At the PBEsol at r2SCAN's lattice level, In on Zn's site next to N on O's site in wurtzite ZnO (P63mc) (charge 0, C3v symmetry, local vibrational mode: the 2nd highest of 2, 2-fold degenerate) (remark: its lab check passed, but had no case like this) shows a harmonic wavenumber of 607 cm-1.
According to RPBE//r2SCAN+rVV10, a neutral Al atom on Ge's site in clean Ge(001)-(2×1) (1.28 nm² cell) (remark: r2SCAN+rVV10 missed its lab check) has a segregation energy from the ninth atomic layer to the second atomic layer (negative if favourable) of 0.01 eV.
According to optB86b-vdW on r2SCAN geometries, Au impurity in tungsten semicarbide (P$\bar{3}$1m) (rich limits set by the pure elements or spontaneous vacancies, ignoring other compounds) (remark: not checked against measurements) has an equilibrium activation energy of diffusion as an interstitial, from its most stable site (W-rich) of 4.61 eV and an equilibrium activation energy of diffusion as an interstitial, from its most stable site (C-rich) of 4.68 eV.
At the DFT (PBEsol) level, the band of the Hf-O stretch of OH bonded to Hf (mixed with the bend of OH bonded to Hf; the 2nd highest in wavenumber of 3 such; one mode per cell) at the reacting site after the step O-HfCl(OH)2* + H2O → O-Hf(OH)3* + HCl (earlier: HfCl4 binds at O-H and loses Cl as HCl, then H2O replaces the grafted group's Cl with OH, releasing HCl (twice)) on α-cristobalite SiO2(101) with 4.9 single silanols per nm² (1.6 nm² cell) (remark: not checked against measurements; the product may have lower forms; rough, from few k-points) shows an infrared intensity (per cell, summed over both in-plane directions) of 78 km/mol.
At the hybrid DFT (HSE06) level, substitutional C on an O site with added H near the amorphous SiO$_2$/amorphous InGaZnO$_4$ interface (1.7 Å into the amorphous InGaZnO4 from interface 1) (remark: one site in one model; the passivant doesn't stay bonded at the defect) shows a net spin moment (charge state +3) of 0.00 μB.
According to HSE06 on r2SCAN geometries, an added W atom in a-GeSe (charge +1, mean over cells) (remark: not checked against measurements; a learned potential made the glass; a saddle is unconfirmed; a lower path may be missing) has a barrier to migrate 10 Å from its lowest site of 4.34 eV.
According to DFT (r2SCAN), Y on Hf's site next to interstitial H in HfSiO4 (I41/amd) (charge 0) (remark: such values missed their lab check) has an initial-state O 1s binding-energy shift from the perfect crystal (one atom 1.3 Å from the defect's centre) of 1.84 eV, an initial-state O 1s binding-energy shift from the perfect crystal (one atom 1.9 Å from the defect's centre) of -0.41 eV, an initial-state O 1s binding-energy shift from the perfect crystal (one atom 2.0 Å from the defect's centre) of -0.32 eV, an initial-state O 1s binding-energy shift from the perfect crystal (one atom 2.4 Å from the defect's centre) of -0.23 eV, an initial-state O 1s binding-energy shift from the perfect crystal (one atom 2.7 Å from the defect's centre) of -0.32 eV and an initial-state O 1s binding-energy shift from the perfect crystal (one atom 2.9 Å from the defect's centre) of 0.31 eV.
At the TASK on r2SCAN+rVV10 geometries level, a shorted capacitor of wurtzite Al0.86Sc0.14N (0001) between Ir(111) electrodes (8 cation planes thick, ordered alloy with zigzag chains of the rarer cation, fcc Ir strained to fit the film, abrupt single-domain model) (remark: not checked against measurements) shows an out-of-plane electric field in the film (negative if it opposes the polarization) of 1.7 MV/cm.
According to rev-vdW-DF2//r2SCAN+rVV10, the ligand transfer F* + CF3COOH → CF3COO* + HF, which hands CF3COO to a top Hf atom (originally bonded to 5 F and 3 O) on fluorine-terminated m-HfO$_2$($\bar{1}$11) with a F surface density of 18.3 nm⁻² (1.31 nm² cell) (remark: not checked against measurements; the starting site has a lower form; the surface is metastable, as it has a lower form) has an adsorption energy before reaction (negative if bound) of -0.97 eV.
At the DFT (r2SCAN) level, a Si dangling bond (backed by two Si and one Ge) with added F near the interface of HfO2/SiO2 on Si0.5Ge0.5(001) strained to Si (0.6 Å into the Si0.5Ge0.5 from interface 4, the lower (001) face of Si0.5Ge0.5 against SiO2) (remark: one site in one model; the site was built around H, so may be tight; a lower structure may be missing; not checked against measurements) shows a binding energy (positive if bound) relative to interstitial F 6.6 Å into the Si0.5Ge0.5 (Fermi level at the VBM of Si0.5Ge0.5) of 2.61 eV, a binding energy (positive if bound) relative to interstitial F 6.6 Å into the Si0.5Ge0.5 (Fermi level at mid-gap of Si0.5Ge0.5) of 2.50 eV and a binding energy (positive if bound) relative to interstitial F 6.6 Å into the Si0.5Ge0.5 (Fermi level at the CBM of Si0.5Ge0.5) of 2.08 eV.
At the PBEsol on r2SCAN geometries level, sodium in place of an iridium atom in amorphous Ir$_{45}$Ta$_{55}$ (mean over sites) (remark: not checked against measurements; a learned potential made the glass; only 2 sites gave a value) shows a substitution energy (against bulk Na and bulk Ir) of 3.45 eV.
According to rev-vdW-DF2, Cl adatom on Co/Si-terminated CoSi(100) pre-dosed with N(CH$_3$)$_2$ at 3.4 nm⁻² (1.17 nm² cell) (remark: this method missed its lab check on clean surfaces) has an adsorption energy (negative if bound) of -3.61 eV and a change in adsorption energy from the clean surface (positive if weaker) of -0.16 eV.
At the HISS level, C on O's site in monoclinic ZrO2 (P21/c) (on the O site with 3 Zr neighbours at a mean 2.09 Å, net spin 1 μB at charge +5 and 0 μB at charge +4, in a metastable form at charge +5) (remark: it has rearranged away from the named sites; one charge is never the lowest (negative U); this method missed its lab check) shows a transition level above valence band (+5/+4) of 1.97 eV and a transition level below conduction band (+5/+4) of 4.16 eV.
According to DFT (r2SCAN), an O atom (bonded to 2 In and 2 Ga; to 1 In and 2 Ga without the defect; 3.93 Å from the defect) at an O vacancy (charge +2; the missing O was bonded to 3 In and 1 Ga; nearest metals In at 2.3 Å, In at 2.3 Å, Ga at 2.5 Å, In at 2.9 Å and Ga at 3.6 Å) in a-InGaO (In:Ga = 1:2) (remark: not checked against measurements; a learned potential made the glass; includes a lasting rearrangement of the glass; without the cell's charged background, about 0.2 eV higher per unit of positive charge; with the core hole its sign may differ) has an initial-state O 1s binding-energy shift (relative to its element's mean in the defect-free film) of 0.39 eV and an initial-state O 1s binding-energy shift (relative to the same atom without the defect) of 0.30 eV.
At the hybrid DFT (HSE06) level, the palladium interstitial in zinc-blende aluminium phosphide (remark: a lower state may be missing; a further charge may be stable; this method missed its lab check) shows a highest stable charge of 1 e and a lowest stable charge of 0.00 e.
According to DFT (r2SCAN), a cobalt atom occupying a titanium lattice site in anatase titania (I4$_1$/amd) (net spin 4 μB at charge -1 and 3 μB at charge -2) (remark: such values missed their lab check) has a relaxation energy (charge -1, from the geometry of charge -2) of 0.67 eV, a Huang Rhys factor (charge -1, from the geometry of charge -2) of 11, an effective phonon energy (charge -1, along the -1/-2 configuration coordinate) of 49 meV, a relaxation energy (charge -2, from the geometry of charge -1) of 0.63 eV, a Huang Rhys factor (charge -2, from the geometry of charge -1) of 11 and an effective phonon energy (charge -2, along the -1/-2 configuration coordinate) of 45 meV.
According to r2SCAN molecular dynamics, one impact of a neutral 35 eV Ar atom on pristine MgO(100) (incident along the normal, aimed at a point 0.1 Å from the highest atom, which is O, on a line that passes 0.09 Å from O at the top and 0.10 Å from Mg 2.1 Å below the top, slab at 0 K, depths below the host's highest atom, negative above it) (remark: the total energy wasn't well conserved; one trajectory, not a mean) has a gain in potential energy (at 198.4 fs) of 11.62 eV.
According to rev-vdW-DF2//r2SCAN+rVV10, the etch step (*Si)GeF3 + HF(g) → *SiH + GeF4(g) (HF breaking the last Ge-Si back bond; once the site has reacted with 2 F2) on Si0.5Ge0.5(100)-(2×1), with one F on each dimer atom (at the Ge that starts bonded to F at 1.70, F at 1.76, F at 1.76, F at 2.27 and Si at 2.37 Å, whose 2.37 Å bond breaks, 1.22 nm² cell) (remark: not checked against measurements; may include the relief of strain in an etched pit; one random arrangement of the alloy; other bonds change too) has a reaction energy (from the separated reactants to the separated products) of 0.22 eV, a reaction energy (from the separated reactants to the adsorbed products, before desorption) of -0.19 eV and a desorption energy of the gaseous product of 0.41 eV.
At the rev-vdW-DF2 level, the band of the Si-H stretch of SiH2 bonded to three Ir (the lower in wavenumber of 2 such; one mode per cell) at the reacting site before the step SiH3* → SiH2* + H* (earlier: SiH4 dissociates at its bond to H) on bare Ir(111) (1.0 nm² cell) (remark: one H had left the Si atom beforehand, which the equation doesn't show) shows a mean length of the stretching bonds of 1.503 Å.
According to r2SCAN+rVV10, N$_2$ adsorbed at the bare (110) facet of InP (coverage 0.68 per nm², intact) has a shortest bond from adsorbate N to surface In of 2.82 Å and a largest change in N-N bond length on adsorption of 0.000 Å.
According to DD-PBE0 + transition-state theory with r2SCAN prefactors, hydrogen interstitial defect in amorphous In-Ga-Zn oxide of metal composition In:Ga:Zn = 1:3:2 (168-atom sample no. 1) (remark: a learned potential made the glass; the activation energy is too high, to judge by measurements) has a log10 of the diffusivity's Arrhenius prefactor in cm²/s (charge +1, 100 to 400 °C) of -1.3.
At the PBEsol (partly with r2SCAN force constants) + T-matrix and Boltzmann transport level, antimony vacancies in zinc-blende aluminum antimonide (charge +1, no free-carrier scattering, 1e20 defects/cm³) (remark: the same calculation in r2SCAN missed its lab check on dopants that give free carriers; the defect's scattering is probably a little low; a lower structure may have been missed; this charge state may not be the stable one; rough, as an atom is too loosely held to be harmonic) shows a reduction of the lattice thermal conductivity at 300 K of 75 % and an added thermal resistivity at 300 K of 72 m K/kW.
At the LAK on r2SCAN geometries level, an O atom (bonded to 4 In at 2.18 to 2.29 Å) in a-InZnO (In:Zn = 5:1) (defect-free, quenched sample 5) (remark: such values missed their lab check; a learned potential made the glass; the sign means little, as η is near 1) shows a quadrupole coupling C_Q of ¹⁷O of -1.98 MHz.
At the rev-vdW-DF2 level, SiH4 adsorbed on Si-terminated tetragonal MoSi2(112) precovered with 1.8 C6H6 per nm² (1.65 nm² cell) shows a Si-H bond length within the adsorbate of 1.49 Å.